With DFT-r2SCAN, we obtain for RbTaWO₆ (Imma) a m_e*[100] of 0.87 mₑ, a c-axis electron effective mass of 3.3 mₑ and an electron mass parallel to the b-axis of 5.2 mₑ.
Calculations on K₄SiSe₄ (P4₂/nmc) with r2SCAN+rVV10 yield an electron effective mass in the ab plane of 0.34 mₑ and a c-axis electron effective mass of 0.46 mₑ.
With r2SCAN+rVV10, we obtain for Rb5AgPoO2 (P4/mmm) an electron effective mass in the ab plane of 1.0 mₑ and a c-axis electron effective mass of 0.48 mₑ.
Calculations on Pb3Cu3(PO4)4 (C2/c) with DFT-r2SCAN yield an electron mass parallel to the b-axis of 23 mₑ and an effective electron mass at 7° to the c direction of 27 mₑ.
With r2SCAN+rVV10, we obtain for C₅H₅BClNO₂ (P2₁/c) a c-axis electron effective mass of 3.4 mₑ, an electron mass parallel to the b-axis of 3.5 mₑ and an electron effective mass m* parallel to the reciprocal axis a* of 15 mₑ.
Calculations on Cs2NaAlBr6 (P-3m1) with r2SCAN+rVV10 yield an electron effective mass in the ab plane of 0.43 mₑ and a c-axis electron effective mass of 1.0 mₑ.
Calculations on LiCuMnCl₄ (Imma) with r2SCAN+U yield a m_e*[100] of 0.88 mₑ, an electron mass parallel to the b-axis of 0.95 mₑ and a c-axis electron effective mass of 3.0 mₑ.
With DFT-r2SCAN, we obtain for CaSO₃ (P2₁/m) an electron effective mass along a direction 24° from [101] of 0.82 mₑ, an electron mass parallel to the b-axis of 1.1 mₑ and an electron effective mass along a direction 4° from [101̄] of 1.6 mₑ.
With DFT-r2SCAN, we obtain for KDyO₂ (R3̄m) an electron effective mass in the ab plane of 0.67 mₑ and a c-axis electron effective mass of 0.66 mₑ.
With DFT-r2SCAN, we obtain for Sr2AtO6H (P1) an effective electron mass at 11° to the c direction of 0.75 mₑ, an electron effective mass along a direction 24° from [110] of 0.82 mₑ and an electron effective mass along a direction 15° from [11̄1] of 1.0 mₑ.
With r2SCAN+U, we obtain for ZnMoF₅ (C2/c) an electron effective mass m* parallel to the reciprocal axis a* of 0.54 mₑ, an electron mass parallel to the b-axis of 0.65 mₑ and a c-axis electron effective mass of 0.74 mₑ.
With DFT-r2SCAN, we obtain for Y₂W₂O₇(TeO₃)₂ (P1̄) an electron effective mass along a direction 3° from [101] of 3.2 mₑ, an effective mass of electrons at an angle of 25° to the crystallographic a axis of 13 mₑ and an electron mass parallel to the b-axis of 37 mₑ.
Calculations on MnPtO₄ (P2₁/c) with r2SCAN+U yield an effective electron mass at 18° to the c direction of 0.76 mₑ, an electron mass parallel to the b-axis of 0.83 mₑ and a m_e* at 18° from the (100) plane normal of 2.5 mₑ.
With r2SCAN+rVV10, we obtain for ScPaS4 (C2/m) an electron mass parallel to the b-axis of 2.0 mₑ and a c-axis electron effective mass of 3.8 mₑ.
With r2SCAN+rVV10, we obtain for Fr5AgO2Te (P4/mmm) an electron effective mass in the ab plane of 0.53 mₑ and a c-axis electron effective mass of 0.33 mₑ.
Calculations on C₅H₇NO₃ (Fdd2) with r2SCAN+rVV10 yield a c-axis electron effective mass of 12 mₑ, a m_e*[100] of 13 mₑ and an electron mass parallel to the b-axis of 27 mₑ.
With r2SCAN+rVV10, we obtain for C₂₀H₁₈CoN₆O₁₀ (P1̄) an effective mass of electrons at an angle of 14° to the crystallographic a axis of 4.2 mₑ, a conduction-band effective mass 14° off the ac-plane normal of 24 mₑ and an effective electron mass along c* of 37 mₑ.
With r2SCAN+U, we obtain for Mg₂Nb₂VO₈ (C2/c) an electron effective mass m_e* at 11° from the (001) normal of 3.0 mₑ, an effective mass of electrons at an angle of 11° to the crystallographic a axis of 4.5 mₑ and an electron mass parallel to the b-axis of 11 mₑ.
Calculations on Cs₅NaBr₆ (C2/m) with r2SCAN+rVV10 yield an electron effective mass along a direction 15° from [101] of 0.39 mₑ, an electron effective mass along a direction 14° from [101̄] of 0.40 mₑ and an electron mass parallel to the b-axis of 0.41 mₑ.
Calculations on Na₅AlO₄ (Pbca) with DFT-r2SCAN yield a c-axis electron effective mass of 0.42 mₑ, an electron mass parallel to the b-axis of 0.43 mₑ and a m_e*[100] of 0.43 mₑ.
With r2SCAN+rVV10, we obtain for Rb2PuBr6 (P4/mnc) an electron effective mass in the ab plane of 21 mₑ and a c-axis electron effective mass of 12 mₑ.
With r2SCAN+rVV10, we obtain for C₁₀H₁₅NO₂S (P2₁) an electron mass parallel to the b-axis of 16 mₑ and a c-axis electron effective mass of 24 mₑ.
Calculations on YScO₃ (Imma) with DFT-r2SCAN yield a m_e*[100] of 0.65 mₑ, a c-axis electron effective mass of 0.88 mₑ and an electron mass parallel to the b-axis of 0.96 mₑ.
With r2SCAN+rVV10, we obtain for CdGe₅Br₁₂ (C2/m) an electron mass parallel to the b-axis of 0.32 mₑ and a m_e*[100] of 0.32 mₑ.